Computed values

LDA run on tetragonal GaRhV [#107] (remark: doubtful: it includes the strain energy of another functional's geometry) finished: enthalpy of formation = -0.44 eV/atom
PET-MAD-S 1.6 (machine-learned potential) run on tetragonal AuGa₂Zr [#123] finished: enthalpy of formation = -0.54 eV/atom
HSE06+D3(BJ) run on BiIn2ScTe6 [Cm] finished: enthalpy of formation = -0.57 eV/atom
MS-PBEl run on trigonal Al₄NP₂Sb [#156] finished: enthalpy of formation = -0.38 eV/atom
r2SCAN+D3(BJ) run on orthorhombic CdMgS₃Zn [#44] (remark: doubtful: it includes the strain energy of another functional's geometry) finished: enthalpy of formation = -1.16 eV/atom
MACE-MPA-0 (machine-learned potential) run on tetragonal Ba₁₀CaLa [#139] finished: enthalpy of formation = 0.05 eV/atom
rVV10 run on orthorhombic AlAsIn₃Sb₃ [#38] finished: enthalpy of formation = -0.13 eV/atom
HSE06 run on rhombohedral Ca₂GaO₆Pt [#148] finished: enthalpy of formation = -1.79 eV/atom
SCAN run on cubic NiRhScY [#216] (remark: doubtful: it includes the strain energy of another functional's geometry) finished: enthalpy of formation = -0.73 eV/atom
HSE06 run on cubic GaLaYZn [#216] finished: enthalpy of formation = -0.53 eV/atom
r²SCAN run on orthorhombic GePdY₂ [#38] finished: enthalpy of formation = -0.99 eV/atom
PBEsol run on triclinic Br₄Cl₂LuRb₃ [#2] finished: enthalpy of formation = -2.02 eV/atom
PBEsol run on orthorhombic Cu₃Nb₂ [#71] finished: enthalpy of formation = 0.09 eV/atom
PBEsol run on HfNb3CN3 [Pm-3m] finished: enthalpy of formation = -1.26 eV/atom
PBEsol run on tetragonal AlCaPdSi₂ [#119] finished: enthalpy of formation = -0.67 eV/atom
r²SCAN run on KMgCuS2 [P2/c] finished: enthalpy of formation = -1.19 eV/atom
LDA run on orthorhombic Cd₄S₄TeZn [#44] finished: enthalpy of formation = -0.62 eV/atom
PET-OMat-S (machine-learned potential) run on In3GaPAs3 [Amm2] finished: enthalpy of formation = -0.23 eV/atom
PBEsol run on trigonal Pb₃SeTe₂ [#164] finished: enthalpy of formation = -0.42 eV/atom
LDA run on trigonal Ge₂LaMgNi₂ [#164] finished: enthalpy of formation = -0.64 eV/atom
HSE06 run on orthorhombic Mo₂NiRu [#47] (remark: doubtful: it includes the strain energy of another functional's geometry) finished: enthalpy of formation = 0.10 eV/atom
r²SCAN run on trigonal BaSn₂Te₃ [#164] finished: enthalpy of formation = -0.82 eV/atom
MACE-MPA-0 (machine-learned potential) run on tetragonal BiCuOS [#129] finished: enthalpy of formation = -0.76 eV/atom
vdW-DF2 run on hexagonal AsC₂Hf₄Si [#187] finished: enthalpy of formation = -0.78 eV/atom